Computed values

formula  symmetry  case  theory  remark  result
surface-bound SiH3CH3 on silicon-terminated NiSi2(111)  -  -  detailed balance with unit sticking on optB88-vdW//rev-vdW-DF2  the same calculation in rev-vdW-DF2 missed its lab check on binding energies  log10 of the desorption rate constant in s⁻¹ (200 °C) 11.6; log10 of the desorption rate constant in s⁻¹ (300 °C) 12.0; log10 of the desorption rate constant in s⁻¹ (400 °C) 12.3
the gas-phase dissociative electron attachment e⁻ + ZnMe2(PMe3) → ZnMe(PMe3)⁻ (as loosely held pieces) + CH3  -  -  r2SCAN-D4//ωB97X-D3(BJ)  not checked against measurements  thermochemical threshold energy at 0 K 2.30 eV
amorphous SiO2 with 4.1 OH per nm²  -  band of the symmetric C-H stretch of CH3 bonded to O (2 modes per cell) at the reacting site after the step O-H* + SiPh(OMe)3 → O-SiPh(OMe)2* + MeOH, 1.5 nm² cell  r2SCAN+rVV10  such values missed their lab check in r2SCAN+rVV10; one small patch, and a learned potential made the glass; the product may have lower forms  harmonic wavenumber of the band's lowest mode 2992 cm-1; harmonic wavenumber of the band's highest mode 3014 cm-1; harmonic wavenumber (as seen by a field normal to the surface) 3009 cm-1; harmonic wavenumber (as seen by a field parallel to the surface) 2993 cm-1
InGaZnO4  P2/m  F on O's site next to N on O's site, with its cations ordered, in its lowest form at each charge  HSE06  not checked against measurements  relaxation volume (charge 0) 3.0 Å³; slope of the formation energy with tensile biaxial strain in the (001) plane (charge 0) -55 meV/%; slope of the formation energy with tensile strain under uniaxial stress along [100] (charge 0) -31 meV/%
AlN(0001) with a mixed 3:1 NH2:NH3 termination, one group on every top Al atom  -  reaction N-H* + Hf(NO3)4 → N-Hf(NO3)3* + HNO3, 1.00 nm² slab cell, gas phase at 10 Pa  transition-state theory on ωB97M-V//r2SCAN+rVV10  r2SCAN+rVV10 missed its lab check on sticking probabilities; a higher saddle may lie on the way; an upper limit; the adsorbed molecule has a nearly broken bond; the polar slab has an unscreened field  log10 of the net rate per site in s⁻¹, ignoring competing reactions (150 °C) -16.1; log10 of the net rate per site in s⁻¹, ignoring competing reactions (250 °C) -13.5; log10 of the net rate per site in s⁻¹, ignoring competing reactions (350 °C) -11.7; log10 of the net rate per site in s⁻¹, ignoring competing reactions (450 °C) -10.4
Si  Fd-3m  Li_i at the (111) ESF, charge state +1, relative to its most stable bulk site  r2SCAN (VASP)  not checked against measurements  site energy (0.4 Å from the fault's middle, beside 4 Si) -0.026 eV; site energy (3.2 Å from the fault's middle, beside 6 Si) -0.136 eV; site energy (5.9 Å from the fault's middle, beside 4 Si) -0.015 eV; site energy (15.3 Å from the fault's middle, beside 4 Si) 0.000 eV
gas-phase ion-pair formation e⁻ + Sn(OtBu)2 → Sn(OtBu)⁺ + OtBu⁻ + e⁻  -  -  ωB97M-V//ωB97X-D3(BJ)  not checked against measurements  thermochemical threshold energy at 0 K 8.02 eV
α-Al2O3  R-3c  La substitutional on Al, charge +2, spin 1, about C1 symmetry, nucleus: Al with 6 O at 1.78 to 2.07 Å, 2.0 Å from the atom with the most spin, mean of 2 alike  HSE06  the isotropic part lacks core polarization  principal ²⁷Al hyperfine value (smallest in size) -5.98 MHz; principal ²⁷Al hyperfine value (middle in size) -6.46 MHz; principal ²⁷Al hyperfine value (largest in size) -7.11 MHz
gas-phase reaction W(NEtMe)6 + NH3 → W(NH2)(NEtMe)5 + HNEtMe  -  -  ωB97M(2)//PBE0-D3(BJ)  not checked against measurements; the barrier from the reactants' complex may be much higher  activation enthalpy at 298 K (one step, from separated reactants) 260.8 kJ/mol
clean RuAl(110) surface  -  surface Ru atom (bonded to H, 6 Al and 4 Ru, and to C of the adsorbate; 0.1 Å above the adsorbate-free surface's top heavy atom) beside intact adsorbed C2H4, 1.00 nm⁻² coverage  PBEsol ΔSCF on r2SCAN+rVV10 geometries  its lab check passed, but had no case like this  core-level Ru 3d5/2 binding-energy shift (relative to the substrate's own line) 0.04 eV
hydroxylated monoclinic HfO2(-111), with 2.3 terminal OH and 2.3 bridging OH per nm²  -  C atom (in C2H3O2; bonded to 3 H and C) of reacted acetic acid (split into C2H3O2 (on Hf) and H (on O)), coverage 0.76 per nm²  HSE06 ΔSCF on r2SCAN+rVV10 geometries  its lab check passed, but had no case like this; other products may be lower  core-level C 1s binding energy (from the vacuum level of the adsorbate-free surface, calibrated to one measured line) 290.78 eV
amorphous multicomponent oxide with In, Ga and Zn cations in a mole ratio of 2:3:1  -  O atom (bonded to 3 Ga; 2.78 Å from the defect) at interstitial H (charge +1; as a hydroxyl; nearest metals Ga at 2.4 Å, Zn at 2.8 Å, In at 2.8 Å, In at 3.4 Å and In at 3.5 Å)  LAK on r2SCAN geometries  such values missed their lab check; a learned potential made the glass  quadrupole coupling C_Q of ¹⁷O 5.09 MHz